Mg2FeRh5Si2 (space group P4/mbm, no. 127) was studied in r2SCAN + spin-orbit coupling, where its MCA constant equals -0.086 MJ/m³ and its magnetocrystalline anisotropy (MCA) equals -0.077 meV per magnetic atom.
BaLaCrO4 (space group I4mm, no. 107) was studied in r2SCAN + spin-orbit coupling, where its MCA constant equals -0.026 MJ/m³ and its magnetocrystalline anisotropy (MCA) equals -0.016 meV per magnetic atom.
VNi4Pt (space group P21/m, no. 11) was studied in r2SCAN + spin-orbit coupling, where its MCA constant equals 1.68 MJ/m³, its magnetocrystalline anisotropy (MCA) equals 0.37 meV per magnetic atom, its anisotropy field equals 18 T, its κ (magnetic hardness) equals 6.34 and its theoretical maximum energy product equals 10 kJ/m³.
Within r2SCAN + spin-orbit coupling, EuMgF4 (space group Cmcm, no. 63) is found to have a MCA constant of 0.14 MJ/m³ and a magnetocrystalline anisotropy (MCA) of 0.071 meV per magnetic atom.
Mn7AuN2 (space group P4/mmm, no. 123) was studied in r2SCAN + spin-orbit coupling, where its MCA constant equals -0.080 MJ/m³ and its magnetocrystalline anisotropy (MCA) equals -0.0091 meV per magnetic atom.
V2Ni4Pt3 (space group P-1, no. 2) was studied in r2SCAN + spin-orbit coupling, where its MCA constant equals 0.88 MJ/m³ and its magnetocrystalline anisotropy (MCA) equals 0.31 meV per magnetic atom.
Sc2Co3Ir (space group P63/mmc, no. 194) was studied in r2SCAN + spin-orbit coupling, where its MCA constant equals -0.53 MJ/m³ and its magnetocrystalline anisotropy (MCA) equals -0.095 meV per magnetic atom.
Within r2SCAN + spin-orbit coupling, NiIr4CuGa2 (space group P4/mmm) is found to have a MCA constant of 0.86 MJ/m³, a magnetocrystalline anisotropy (MCA) of 0.57 meV per magnetic atom, an anisotropy field of 9.0 T, a κ (magnetic hardness) of 4.31 and a theoretical maximum energy product of 12 kJ/m³.
Within r2SCAN + spin-orbit coupling, VCoGa2 (space group P4/mmm) is found to have a MCA constant of 0.0047 MJ/m³ and a magnetocrystalline anisotropy (MCA) of 0.0008 meV per magnetic atom.
Within r2SCAN + spin-orbit coupling, Ba4GdSbO8 (space group Cmmm) is found to have a MCA constant of 0.0003 MJ/m³ and a magnetocrystalline anisotropy (MCA) of 0.0004 meV per magnetic atom.
Within r2SCAN + spin-orbit coupling, YTaFe (space group P4/nmm, no. 129) is found to have a MCA constant of -0.49 MJ/m³ and a magnetocrystalline anisotropy (MCA) of -0.19 meV per magnetic atom.
NiPt6Ge (space group Fmmm, no. 69) was studied in r2SCAN + spin-orbit coupling, where its MCA constant equals 3.19 MJ/m³ and its magnetocrystalline anisotropy (MCA) equals 2.4 meV per magnetic atom.
Y2CoNi2 (space group Immm, no. 71) was studied in r2SCAN + spin-orbit coupling, where its MCA constant equals 0.057 MJ/m³ and its magnetocrystalline anisotropy (MCA) equals 0.032 meV per magnetic atom.
Within r2SCAN + spin-orbit coupling, ZrTi4Co (space group C2/m) is found to have a MCA constant of 0.026 MJ/m³ and a magnetocrystalline anisotropy (MCA) of 0.017 meV per magnetic atom.
Within r2SCAN + spin-orbit coupling, Sc5Co2Pt (space group I4/mcm, no. 140) is found to have a MCA constant of -2.49 MJ/m³ and a magnetocrystalline anisotropy (MCA) of -1.2 meV per magnetic atom.
V2CoIr2CuAl2 (space group P-4m2, no. 115) was studied in r2SCAN + spin-orbit coupling, where its MCA constant equals 0.60 MJ/m³, its magnetocrystalline anisotropy (MCA) equals 0.40 meV per magnetic atom, its anisotropy field equals 5.8 T, its κ (magnetic hardness) equals 3.31 and its theoretical maximum energy product equals 14 kJ/m³.
Within r2SCAN + spin-orbit coupling, MnTiS4 (space group P2/m, no. 10) is found to have a MCA constant of 0.031 MJ/m³ and a magnetocrystalline anisotropy (MCA) of 0.022 meV per magnetic atom.
antiperovskite Fe3SnC (space group Pm-3m, no. 221) was studied in r2SCAN + spin-orbit coupling, where its MCA constant equals -0.12 MJ/m³ and its magnetocrystalline anisotropy (MCA) equals -0.016 meV per magnetic atom.
Cs2ReCl6 (space group Fm-3m, no. 225) was studied in r2SCAN + spin-orbit coupling, where its MCA constant equals 0.060 MJ/m³ and its magnetocrystalline anisotropy (MCA) equals 0.098 meV per magnetic atom.
Hf2NbCo (space group P4/mmm, no. 123) was studied in r2SCAN + spin-orbit coupling, where its MCA constant equals -0.30 MJ/m³ and its magnetocrystalline anisotropy (MCA) equals -0.14 meV per magnetic atom.
Within r2SCAN + spin-orbit coupling, Hf4MnRu3 (space group P4/mmm, no. 123) is found to have a MCA constant of -0.030 MJ/m³ and a magnetocrystalline anisotropy (MCA) of -0.025 meV per magnetic atom.
Y2MnZnC (space group P4/mmm) was studied in r2SCAN + spin-orbit coupling, where its MCA constant equals -0.43 MJ/m³ and its magnetocrystalline anisotropy (MCA) equals -0.25 meV per magnetic atom.
Mo2MnB2 (space group Immm, no. 71) was studied in r2SCAN + spin-orbit coupling, where its MCA constant equals 0.11 MJ/m³, its magnetocrystalline anisotropy (MCA) equals 0.036 meV per magnetic atom, its anisotropy field equals 0.55 T and its κ (magnetic hardness) equals 0.75.
Within r2SCAN + spin-orbit coupling, FeCoGa2 (space group P4/mmm) is found to have a MCA constant of 0.35 MJ/m³ and a magnetocrystalline anisotropy (MCA) of 0.054 meV per magnetic atom.